## Ba5Ag (P4/mmm, #123), (110) surface plane, film thickness 11.7 Å
BEEF-vdW results
work function: 2.49 eV

## Hf6ZrC3N4 (C2/m), neutral Hf vacancy (next to 6 C), 42-atom cell
r2SCAN results
mean outward shift of the defect site's first shell of neighbours: 0.122 Å
largest shift of a host atom: 0.126 Å

## SrCuMnSe3 (Cmcm, #63), (110) surface plane, film thickness 3.7 Å
r2SCAN results
magnetic moment: 0.67 μB/atom

## ordered Sr0.5Ca0.5Ga2O4 (Imm2, #44), v_{O}^0 center (site 2 of 3), 28-site supercell
HSE06 results
mean outward shift of the defect site's first shell of neighbours: -0.401 Å
largest shift of a host atom: 0.431 Å

## SrIn2P2 (R-3m)
PET-OMAD-S (machine-learned potential) results
lowest optical phonon at the zone centre (negative if imaginary): 65.44 cm⁻¹

## HfNbMnCo (F-43m, #216), (110) surface plane, film thickness 4.3 Å
TASK results
density of states within about 0.2 eV of the Fermi level: 0.797 states/eV per atom
spin polarisation near the Fermi level: -59.42 %
largest spin moment on one atom: 3.695 μB

## ditungsten trinitride (W2N3) (P6_3/mmc, #194)
rVV10 results
volume: 11.5 Å³/atom

## Fe2Co4Pd3Pt3 (Cm)
PBEsol results
density: 13.25 g/cm³
mean distance to the nearest neighbour: 2.497 Å
lattice constant a: 25.68 Å
lattice constant b: 2.669 Å
lattice constant c: 4.644 Å
β of the conventional cell: 99.76 °

## ZrAuAl2 (P4/mmm)
PBEsol results
density of states within about 0.4 eV of the Fermi level: 0.399 states/eV per atom

## FeSbSe (P2_1/c, #14), (010) surface plane, film thickness 12.1 Å
r2SCAN results
ionization potential: 4.77 eV

## Zr4CoPt (I422, #97), (100) surface plane, film thickness 6.5 Å
r2SCAN+rVV10 results
density of states within about 0.2 eV of the Fermi level: 1.153 states/eV per atom

## brownmillerite dicalcium aluminate
HSE06+BSE results
refractive index at 589 nm with excitons: 1.859